Calculated properties

With r2SCAN meta-GGA, we obtain for Au3Sn2Sb in C2/c a n(Sb 5s) per atom summed over filled states of 1.8, a Sb 5s-band center vs. E_F (occupied states) of -9.29 eV, a n(Sb 5p) per atom summed over filled states of 3.4 and a Sb 5p-band center vs. E_F (occupied states) of -3.48 eV.

Calculations on C12H18Br4 in Cc with r2SCAN+rVV10 yield a n(C 2p) per atom summed over filled states of 3.2, a n(H 1s) per atom summed over filled states of 0.7, a centre of gravity of the occupied H 1s states with respect to the top of the valence band of -4.87 eV, a n(Br 4p) per atom summed over filled states of 5.2 and a centre of gravity of the occupied Br 4p states with respect to the top of the valence band of -1.50 eV.

With r2SCAN meta-GGA, we obtain for LuAM (Lu4Al2O9) in P21/c a n(O 2p) per atom summed over filled states of 5.0 and a centre of gravity of the occupied O 2p states with respect to the top of the valence band of -2.01 eV.

With r2SCAN meta-GGA, we obtain for U2Os2Zn in Immm a n(U 6d) per atom summed over filled states of 3.1, a U 6d-band center vs. E_F (occupied states) of -2.90 eV, a n(U 5f) per atom summed over filled states of 2.9, a U 5f-band center vs. E_F (occupied states) of -1.09 eV, a n(Os 5d) per atom summed over filled states of 6.8 and an Os 5d-band center vs. E_F (occupied states) of -2.73 eV.

With r2SCAN+U, we obtain for La2MnVO6 in P21/c a n(La 5d) per atom summed over filled states of 1.1, a centre of gravity of the occupied La 5d states with respect to the top of the valence band of -4.42 eV, a n(La 4f) per atom summed over filled states of 0.2, a centre of gravity of the occupied La 4f states with respect to the top of the valence band of -3.41 eV, a n(Mn 3d) per atom summed over filled states of 5.1 and a centre of gravity of the occupied Mn 3d states with respect to the top of the valence band of -3.02 eV.

With r2SCAN meta-GGA, we obtain for FeRh4Ga3 in P4/mmm a n(Ga 4p) per atom summed over filled states of 2.1 and a Ga 4p-band center vs. E_F (occupied states) of -4.68 eV.

With r2SCAN meta-GGA, we obtain for Sc3Ge2S in Immm a n(Sc 3d) per atom summed over filled states of 1.8, a Sc 3d-band center vs. E_F (occupied states) of -2.01 eV, a n(Ge 4s) per atom summed over filled states of 1.5, a Ge 4s-band center vs. E_F (occupied states) of -8.01 eV, a n(Ge 4p) per atom summed over filled states of 3.2 and a Ge 4p-band center vs. E_F (occupied states) of -1.59 eV.

With r2SCAN meta-GGA, we obtain for Cs2Na3InO4 in P21/c a n(Cs 5p) per atom summed over filled states of 5.9, a centre of gravity of the occupied Cs 5p states with respect to the top of the valence band of -7.92 eV, a n(In 5s) per atom summed over filled states of 0.8, a centre of gravity of the occupied In 5s states with respect to the top of the valence band of -5.29 eV, a n(In 5p) per atom summed over filled states of 0.9 and a centre of gravity of the occupied In 5p states with respect to the top of the valence band of -1.61 eV.

Calculations on C7H7BrN2S in P-1 with r2SCAN+rVV10 yield a n(C 2p) per atom summed over filled states of 2.7, a centre of gravity of the occupied C 2p states with respect to the top of the valence band of -5.13 eV, a n(H 1s) per atom summed over filled states of 0.6, a centre of gravity of the occupied H 1s states with respect to the top of the valence band of -6.72 eV, a n(N 2p) per atom summed over filled states of 3.9 and a centre of gravity of the occupied N 2p states with respect to the top of the valence band of -5.87 eV.

With r2SCAN meta-GGA, we obtain for La2Ni4GeSi3 in P-4m2 a n(Ge 4s) per atom summed over filled states of 1.4, a Ge 4s-band center vs. E_F (occupied states) of -9.01 eV, a n(Ge 4p) per atom summed over filled states of 2.9, a Ge 4p-band center vs. E_F (occupied states) of -3.61 eV, a n(Si 3p) per atom summed over filled states of 3.0 and a Si 3p-band center vs. E_F (occupied states) of -3.16 eV.

With r2SCAN meta-GGA, we obtain for La5SnGe2 in I4/mcm a n(La 5d) per atom summed over filled states of 2.1, a La 5d-band center vs. E_F (occupied states) of -1.59 eV, a n(La 4f) per atom summed over filled states of 0.1, a La 4f-band center vs. E_F (occupied states) of -1.17 eV, a n(Sn 5s) per atom summed over filled states of 1.4 and a Sn 5s-band center vs. E_F (occupied states) of -6.96 eV.

Calculations on La2PdO2 in I4/mmm with r2SCAN meta-GGA yield a n(O 2p) per atom summed over filled states of 4.6 and a centre of gravity of the occupied O 2p states with respect to the top of the valence band of -4.13 eV.

Calculations on Nb2Mo8Mn in C2/m with r2SCAN meta-GGA yield a n(Nb 4d) per atom summed over filled states of 4.2, a Nb 4d-band center vs. E_F (occupied states) of -2.36 eV, a n(Mo 4d) per atom summed over filled states of 5.2, a Mo 4d-band center vs. E_F (occupied states) of -2.58 eV, a n(Mn 3d) per atom summed over filled states of 5.6 and a Mn 3d-band center vs. E_F (occupied states) of -2.49 eV.

With r2SCAN+rVV10, we obtain for dicalcium nitride (Ca2N) in P-3m1 a n(N 2p) per atom summed over filled states of 4.9 and a N 2p-band center vs. E_F (occupied states) of -2.09 eV.

Calculations on LiNb2Po4OCl10 in P1 with r2SCAN+rVV10 yield a n(Cl 3p) per atom summed over filled states of 5.4 and a Cl 3p-band center vs. E_F (occupied states) of -3.88 eV.

Calculations on Sr5Ag in C2/m with r2SCAN meta-GGA yield a n(Ag 4d) per atom summed over filled states of 9.9 and an Ag 4d-band center vs. E_F (occupied states) of -4.88 eV.

Calculations on YScAu4Al2 in R-3m with r2SCAN meta-GGA yield a n(Y 4d) per atom summed over filled states of 2.2, an Y 4d-band center vs. E_F (occupied states) of -2.83 eV, a n(Sc 3d) per atom summed over filled states of 2.0, a Sc 3d-band center vs. E_F (occupied states) of -2.88 eV, a n(Au 5d) per atom summed over filled states of 9.6 and an Au 5d-band center vs. E_F (occupied states) of -5.30 eV.

Calculations on (H3O)Cr(H5O2)F5·2H2O in Pc with r2SCAN+U+rVV10 yield a n(Cr 3d) per atom summed over filled states of 3.8, a centre of gravity of the occupied Cr 3d states with respect to the top of the valence band of -1.96 eV, a n(O 2p) per atom summed over filled states of 5.0, a centre of gravity of the occupied O 2p states with respect to the top of the valence band of -4.54 eV, a n(H 1s) per atom summed over filled states of 0.4 and a centre of gravity of the occupied H 1s states with respect to the top of the valence band of -7.55 eV.

Calculations on lead magnesium tungstate (Pb2MgWO6) in Fm-3m with r2SCAN meta-GGA yield a n(O 2p) per atom summed over filled states of 5.0 and a centre of gravity of the occupied O 2p states with respect to the top of the valence band of -2.37 eV.

With r2SCAN meta-GGA, we obtain for Rb2AsO3F in Pnma a n(O 2p) per atom summed over filled states of 5.0, a centre of gravity of the occupied O 2p states with respect to the top of the valence band of -1.40 eV, a n(F 2p) per atom summed over filled states of 5.6 and a centre of gravity of the occupied F 2p states with respect to the top of the valence band of -4.20 eV.

With r2SCAN meta-GGA, we obtain for AgTeSe2 in I4mm a n(Ag 4d) per atom summed over filled states of 9.8, an Ag 4d-band center vs. E_F (occupied states) of -4.05 eV, a n(Te 5s) per atom summed over filled states of 1.9, a Te 5s-band center vs. E_F (occupied states) of -11.94 eV, a n(Te 5p) per atom summed over filled states of 3.7 and a Te 5p-band center vs. E_F (occupied states) of -4.04 eV.

With r2SCAN meta-GGA, we obtain for FeCu5 in Amm2 a n(Fe 3d) per atom summed over filled states of 6.7, a Fe 3d-band center vs. E_F (occupied states) of -3.13 eV, a n(Cu 3d) per atom summed over filled states of 9.8 and a Cu 3d-band center vs. E_F (occupied states) of -3.12 eV.

With r2SCAN meta-GGA, we obtain for BaY2Mo4O16 in C2/c a n(Ba 5p) per atom summed over filled states of 5.9, a centre of gravity of the occupied Ba 5p states with respect to the top of the valence band of -9.78 eV, a n(Y 4d) per atom summed over filled states of 1.1, a centre of gravity of the occupied Y 4d states with respect to the top of the valence band of -3.06 eV, a n(Mo 4d) per atom summed over filled states of 3.4 and a centre of gravity of the occupied Mo 4d states with respect to the top of the valence band of -3.83 eV.

Calculations on CuP2O6 in C2/c with r2SCAN+U yield a n(Cu 3d) per atom summed over filled states of 9.1, a centre of gravity of the occupied Cu 3d states with respect to the top of the valence band of -2.70 eV, a n(P 3p) per atom summed over filled states of 1.1, a centre of gravity of the occupied P 3p states with respect to the top of the valence band of -5.68 eV, a n(O 2p) per atom summed over filled states of 5.0 and a centre of gravity of the occupied O 2p states with respect to the top of the valence band of -2.97 eV.